Formula	Case	Method	Remark	Result
amorphous In-Ga-Zn oxide (In:Ga:Zn = 2:1:2)	O atom (bonded to 1 In, 1 Ga and 1 Zn; to 1 In, 1 Ga and 2 Zn without the defect; 2.83 Å from the defect) at an O vacancy holding one H (charge +1; as H on metal; the missing O was bonded to 1 In, 1 Ga and 1 Zn; nearest metals Ga at 1.6 Å, Zn at 2.0 Å, In at 2.4 Å, Zn at 3.5 Å and Zn at 3.7 Å)	LAK on r2SCAN geometries	such values missed their lab check; a learned potential made the glass	¹⁷O quadrupole coupling constant (C_Q) 3.98 MHz
a-InGaZnO (In:Ga:Zn = 2:1:3)	O atom (bonded to 1 In and 2 Zn; to 2 In and 2 Zn without the defect; 3.07 Å from the defect) at an O vacancy (charge +2; the missing O was bonded to 2 In and 2 Zn; nearest metals Zn at 2.5 Å, Zn at 2.5 Å, In at 2.5 Å, In at 3.0 Å and Zn at 3.1 Å)	r2SCAN	such values missed their lab check; a learned potential made the glass	¹⁷O quadrupole coupling constant (C_Q) 3.83 MHz; EFG asymmetry parameter η 0.48
amorphous In-Ga-O with In:Ga = 1:2	O atom (bonded to 2 In and 2 Ga; 3.29 Å from the defect) at an O vacancy holding two H (charge +2; as one H on metal and a hydroxyl; the missing O was bonded to 1 In and 2 Ga; nearest metals Ga at 1.8 Å, In at 2.1 Å, Ga at 2.2 Å, In at 3.3 Å and Ga at 3.6 Å)	r2SCAN	such values missed their lab check; a learned potential made the glass; the structure isn't a minimum in HSE06	¹⁷O quadrupole coupling constant (C_Q) -1.66 MHz; EFG asymmetry parameter η 0.86
amorphous Ga-Zn-O with Ga:Zn = 5:1	O atom (bonded to 3 Ga at 1.84 to 2.05 Å), defect-free, quenched sample 1	r2SCAN with semicore states	such values missed their lab check; a learned potential made the glass	¹⁷O quadrupole coupling constant (C_Q) 6.70 MHz
amorphous In-Ga-O with In:Ga = 3:1	O atom (bonded to 4 In; 3.61 Å from the defect) at an O vacancy (charge +2; the missing O was bonded to 4 In; nearest metals In at 2.0 Å, In at 2.2 Å, In at 2.3 Å, In at 3.0 Å and Ga at 3.2 Å)	HSE06 on r2SCAN geometries	such values missed their lab check; a learned potential made the glass	¹⁷O quadrupole coupling constant (C_Q) 1.76 MHz
amorphous In-Ga oxide (In:Ga = 1:5)	O atom (neighbours Ga at 1.83 Å (which has 4 O), Ga at 2.01 Å (5 O), In at 2.24 Å (5 O); 3.27 Å from the defect) at an O vacancy (charge 0; the missing O was bonded to 2 In and 2 Ga; nearest metals In at 2.0 Å, In at 2.0 Å, Ga at 2.1 Å, Ga at 2.5 Å and Ga at 3.1 Å)	r2SCAN	such values missed their lab check; a learned potential made the glass	¹⁷O quadrupole coupling constant (C_Q) -4.75 MHz; EFG asymmetry parameter η 0.79
amorphous In-Ga-Zn oxide (In:Ga:Zn = 1:2:1)	O atom (neighbours Zn at 1.91 Å (which has 4 O), Zn at 1.92 Å (4 O), In at 2.19 Å (4 O), Zn at 2.25 Å (4 O); 2.25 Å from the defect) at an O vacancy holding one H (charge +1; as H on metal; the missing O was bonded to 1 In, 1 Ga and 1 Zn; nearest metals Ga at 1.8 Å, In at 2.1 Å, Zn at 2.5 Å, Ga at 2.8 Å and Zn at 3.4 Å)	LAK on r2SCAN geometries	such values missed their lab check; a learned potential made the glass	¹⁷O quadrupole coupling constant (C_Q) -3.23 MHz; EFG asymmetry parameter η 0.81
a-InGaZnO (In:Ga:Zn = 5:1:6)	O atom (bonded to 2 In and 1 Zn at 1.96 to 2.12 Å), defect-free, quenched sample 3	r2SCAN	such values missed their lab check; a learned potential made the glass	¹⁷O quadrupole coupling constant (C_Q) 5.42 MHz; EFG asymmetry parameter η 0.18
reduced-density amorphous InGaZnO4 (ρ = 5.53 g cm⁻³)	O atom (bonded to 1 In and 2 Zn at 1.84 to 2.11 Å), defect-free, quenched sample 3	r2SCAN	such values missed their lab check; a learned potential made the glass	¹⁷O quadrupole coupling constant (C_Q) 4.27 MHz; EFG asymmetry parameter η 0.48
amorphous In-Ga-Zn oxide (In:Ga:Zn = 1:4:1)	O atom (bonded to 1 In and 2 Ga; 3.61 Å from the defect) at an O vacancy holding two H (charge +2; as one H on metal and a hydroxyl; the missing O was bonded to 3 Ga; nearest metals Ga at 1.8 Å, Ga at 2.4 Å, Ga at 2.8 Å, Ga at 2.9 Å and Ga at 3.1 Å)	HSE06 on r2SCAN geometries	such values missed their lab check; a learned potential made the glass	¹⁷O quadrupole coupling constant (C_Q) 4.25 MHz
a-InGaZnO (In:Ga:Zn = 2:1:1)	O atom (bonded to 3 In and 1 Zn; 3.94 Å from the defect) at an O vacancy (charge 0; the missing O was bonded to 2 In, 1 Ga and 1 Zn; nearest metals Ga at 1.7 Å, In at 2.0 Å, In at 2.2 Å, Zn at 2.2 Å and Zn at 3.1 Å)	r2SCAN	such values missed their lab check; a learned potential made the glass; it may ionize in a larger cell	¹⁷O quadrupole coupling constant (C_Q) -1.56 MHz; EFG asymmetry parameter η 0.71
a-InGaZnO (In:Ga:Zn = 3:1:2)	O atom (bonded to 2 In and 1 Zn; to 1 In, 1 Ga and 1 Zn without the defect; 2.08 Å from the defect) at interstitial H (charge -1; as a hydroxyl; nearest metals Ga at 2.3 Å, In at 2.7 Å, In at 2.7 Å, Zn at 3.1 Å and In at 3.2 Å)	LAK on r2SCAN geometries	such values missed their lab check; a learned potential made the glass; metals trap two of the electrons, and in HSE06 such forms are almost never as stable as charge +1; includes a lasting rearrangement of the glass	¹⁷O quadrupole coupling constant (C_Q) 4.08 MHz
amorphous In-Ga oxide (In:Ga = 2:1)	O atom (bonded to 4 In at 2.12 to 2.45 Å), defect-free, quenched sample 1	HSE06 on r2SCAN geometries	such values missed their lab check; a learned potential made the glass	¹⁷O quadrupole coupling constant (C_Q) 3.38 MHz
a-InGaZnO (In:Ga:Zn = 1:1:2)	O atom (bonded to 2 In and 2 Zn at 1.92 to 2.24 Å), defect-free, quenched sample 2	r2SCAN	such values missed their lab check; a learned potential made the glass	¹⁷O quadrupole coupling constant (C_Q) -1.57 MHz; EFG asymmetry parameter η 0.49
amorphous In-Zn oxide (In:Zn = 5:1)	O atom (bonded to 3 In; 3.67 Å from the defect) at an O vacancy (charge 0; the missing O was bonded to 4 In; nearest metals In at 2.1 Å, In at 2.2 Å, In at 2.6 Å, In at 2.7 Å and Zn at 3.3 Å)	LAK on r2SCAN geometries	such values missed their lab check; a learned potential made the glass; the structure isn't a minimum in HSE06	¹⁷O quadrupole coupling constant (C_Q) 5.12 MHz
non-crystalline In2O3	O atom (bonded to 3 In; 2.67 Å from the defect) at interstitial H (charge -1; as H on metal; nearest metals In at 1.8 Å, In at 2.2 Å, In at 2.8 Å, In at 3.4 Å and In at 3.5 Å)	r2SCAN	such values missed their lab check; a learned potential made the glass; usually not the lowest form at this charge	¹⁷O quadrupole coupling constant (C_Q) 5.29 MHz; EFG asymmetry parameter η 0.20